Computed values

When interstitial O near the interface of orthorhombic Hf0.5Zr0.5O2(100) on amorphous Al2O3 (0.6 Å into the orthorhombic Hf0.5Zr0.5O2 from interface 1, bonded to 1 Al + 1 Hf + 1 O + 1 Zr at charge +2, bonded to 1 Al + 1 Hf + 1 Zr at charge -2, Fermi level at the VBM of orthorhombic Hf0.5Zr0.5O2, against O2 molecules) is calculated with HISS (remark: one site in one model; not checked against measurements), the defect formation energy in charge state +1 is -0.34 eV and the defect formation energy in charge state 0 is 1.01 eV.
We ran optB88-vdW//rev-vdW-DF2 on Hf(NH2)(HF)F2 on the mixed hafnium/nitrogen-terminated HfN (100) surface (remark: the same calculation in rev-vdW-DF2 missed its lab check; some starts fell apart, so it may be short-lived) and found that its ΔEf [Hf(s), HF(g), NH3(g), H2(g) reference] is -6.62 eV.
We ran rev-vdW-DF2 on SiH3SiHSiH3 on Si-terminated Mo5Si3(110) (remark: this method missed its lab check) and found that its ΔEf [SiH4(g)/H2(g) reference] is -1.59 eV.
We ran HISS on interstitial H near the Al2O3/In0.5Ga0.5As(110) interface (0.2 Å into the amorphous Al2O3 from interface 2, the lower (110) face of In0.5Ga0.5As against Al2O3, bonded to 1 As at charge +1, bonded to 1 Al + 1 Ga at charge -1, Fermi level at the VBM of In0.5Ga0.5As, against H2 molecules) (remark: one site in one model; includes a wider rearrangement of the stack; not checked against measurements) and found that its defect formation energy in charge state -1 is 0.81 eV.
We ran rev-vdW-DF2 on Ni(CH2CHCH2)Cp adsorbed on Al/Ni-terminated NiAl(110) precovered with 5.3 CH3 per nm² (simulation cell of 0.94 nm² in the surface plane) (remark: this method missed its lab check on clean surfaces) and found that its energy of formation relative to gaseous CpNi(C3H5) is -0.66 eV and its adsorption energy relative to that on the clean surface (positive = destabilized) is -0.06 eV.
When NH2 on acac-precovered Ir(211) (1.6 acac/nm²) (1.82 nm² cell, acac: acetylacetonate) is calculated with r²SCAN+rVV10//rev-vdW-DF2 (remark: the same calculation in rev-vdW-DF2 missed its lab check on clean surfaces; the layer has a lower arrangement that the search missed; the search may have missed a lower arrangement of the layer), the ΔEf [NH3(g)/H2(g) reference] is -1.27 eV.
We ran HISS on a substitutional fluorine impurity (F_O) in an amorphous oxide of In and Zn in the atomic ratio 1:3 (at an O site with original Zn–O bonds of 1.99 and 2.02 Å and In–O bonds of 2.13 and 2.30 Å, EF at the CBM, referenced to ½F2 and ½O2) (remark: a learned potential made the glass; not checked against measurements; one site in one model; includes a lasting rearrangement of the glass) and found that its formation energy in charge state +1 is -1.15 eV.
When CH3CHOH* on PF3-precovered Mo(110), 3.6 PF3 nm⁻² (simulation cell of 1.12 nm² in the surface plane) is calculated with rev-vdW-DF2 (remark: this method missed its lab check on clean surfaces), the ΔE_form with CH4, H2O and H2 gases as the energy reference is 0.74 eV and the adsorption energy relative to that on the clean surface (positive = destabilized) is -0.24 eV.
When SiH3 adsorbed on Ni-terminated δ-Ni2Si(100) (axes b < a < c) precovered with 2.9 CH2CHCH2 per nm² (1.05 nm² cell) is calculated with rev-vdW-DF2 (remark: this method missed its lab check on clean surfaces; the layer rearranges into a higher form than its reference, and a lower one may exist), the ΔEf [SiH4(g)/H2(g) reference] is -1.10 eV and the adsorption energy relative to that on the clean surface (positive = destabilized) is 0.77 eV.
When CHCCHCHC adsorbed on Al-terminated Ni2Al3(10-11) is calculated with RPBE//rev-vdW-DF2 (remark: the same calculation in rev-vdW-DF2 missed its lab check), the ΔEf [CH4(g)/H2(g) reference] is 6.70 eV.
We ran rev-vdW-DF2 on surface-bound SiF2I on (210)-oriented HfSi (silicon termination, axial lengths b < c < a) (remark: this method missed its lab check) and found that its formation energy ΔEf with respect to gaseous HF, SiH4, HI and H2 is -4.85 eV.
When CHCCHCC on the mixed aluminum/ruthenium-terminated RuAl (110) surface is calculated with rev-vdW-DF2 (remark: this method missed its lab check), the ΔEf [CH4(g)/H2(g) reference] is 5.82 eV.
We ran DFT-HSE06 on interstitial O near the interface of amorphous Al2O3 on bixbyite In2O3(001) (5.0 Å into the amorphous Al2O3 from interface 1, bonded to 2 Al + 1 O at charge 0, bonded to 3 Al at charge -2, Fermi level at the VBM of bixbyite In2O3, against O2 molecules) (remark: one site in one model; not checked against measurements) and found that its defect formation energy in charge state 0 is 1.08 eV.
When oxygen vacancy in amorphous In–Si–O (In:Si = 5:1) (mean over sites, EF = E_CBM, vs. ½O2) is calculated with DD-PBE0 (remark: a learned potential made the glass; not checked against measurements), the formation energy in charge state +2 is 3.51 eV.
We ran DFT-r2SCAN on Al on Si's site near the interface of Si3N4 on the polar faces of Al0.25Ga0.75N (1.7 Å into the amorphous Si3N4 from interface 1, the metal face, (0001), of Al0.25Ga0.75N against Si3N4, at a site bonded to 4 N, Fermi level at the VBM of Al0.25Ga0.75N, against fcc Al and Si) (remark: one site in one model; not checked against measurements) and found that its defect formation energy in charge state +1 is 1.55 eV, its defect formation energy in charge state 0 is 1.37 eV and its defect formation energy in charge state -1 is 1.98 eV.
When oxygen vacancy near the a-La2O3/a-HfO2 interface (a-La2O3, 5.7 Å from interface 1, 4-La-bonded site, EF at a-La2O3 VBM, chemical potential from the O2 molecule) is calculated with DFT-r2SCAN (remark: one site in one model; a lower electronic state wasn't relaxed; not checked against measurements), the defect formation energy in charge state 0 is 6.45 eV.
When Cu(P(CH3)3)Cp adsorbed on Al-terminated θ-CuAl2(001) precovered with 3.3 (Cp) per nm² (1.83 nm² cell) is calculated with r²SCAN+rVV10//rev-vdW-DF2 (remark: the same calculation in rev-vdW-DF2 missed its lab check on clean surfaces; the search may have missed a lower arrangement of the layer), the formation energy (against Cu(P(CH3)3)Cp(g)) is -0.71 eV.
When CCCHCHCC adsorbed on Si/Ti-terminated Ti5Si3(0001) is calculated with optB88-vdW//rev-vdW-DF2 (remark: the same calculation in rev-vdW-DF2 missed its lab check; the program warned about an electronic state), the ΔEf [CH4(g)/H2(g) reference] is 6.58 eV.
We ran DFT-HSE06 on an Al vacancy near the interface of SiO2 on the polar faces of Al0.25Ga0.75N (0.6 Å into the Al0.25Ga0.75N from interface 1, the metal face, (0001), of Al0.25Ga0.75N against SiO2, at a site bonded to 3 N + 1 O, Fermi level at the VBM of Al0.25Ga0.75N, against fcc Al) (remark: one site in one model; a hybrid's energy for a metal is a doubtful reference; not checked against measurements) and found that its defect formation energy in charge state -1 is 9.12 eV, its defect formation energy in charge state -2 is 11.14 eV and its defect formation energy in charge state -3 is 13.96 eV.
We ran RPBE//rev-vdW-DF2 on Zr(cyclo[C(CH2)CHCHCHCH])(MeCp) adsorbed on Al-terminated D023-ZrAl3(110) (remark: the same calculation in rev-vdW-DF2 missed its lab check) and found that its formation energy (reference species: Zr(s), CH4(g), H2(g)) is 13.54 eV.
We ran r²SCAN+rVV10//rev-vdW-DF2 on Me-amd adsorbed on Ru(10-15) precovered with 23.6 B per nm² (1.69 nm² cell, Me-amd: N,N'-dimethylacetamidinate) (remark: the same calculation in rev-vdW-DF2 missed its lab check on clean surfaces; the search may have missed a lower arrangement of the layer) and found that its ΔE_form with CH4, NH3 and H2 gases as the energy reference is 1.75 eV.
When interstitial nitrogen near the interface of SiO2 on Si3N4 (a-Si3N4 at 5.9 Å from interface 1, q = +1 with 3 bonded Si, q = -1 with 3 bonded Si, Fermi level at EV of amorphous Si3N4, against gas-phase N2 molecules) is calculated with HISS (remark: one site in one model; not checked against measurements), the defect formation energy in charge state 0 is 1.58 eV and the defect formation energy in charge state -1 is 3.54 eV.
When SiClCH3 adsorbed on Mo/Si-terminated tetragonal MoSi2(110) is calculated with r²SCAN+rVV10//rev-vdW-DF2 (remark: the same calculation in rev-vdW-DF2 missed its lab check), the formation energy ΔEf with respect to gaseous CH4, SiH4, HCl and H2 is -1.76 eV.
We ran HISS on interstitial-type H defect near the interface of an orthorhombic HfO2(100) layer on non-crystalline SiO2 (3.5 Å into the orthorhombic HfO2 from interface 1, bonded to 1 O at charge +1, bonded to 3 Hf at charge -1, Fermi level at the VBM of orthorhombic HfO2, against H2 molecules) (remark: one site in one model; not checked against measurements) and found that its defect formation energy in charge state +1 is -3.31 eV and its defect formation energy in charge state -1 is 6.01 eV.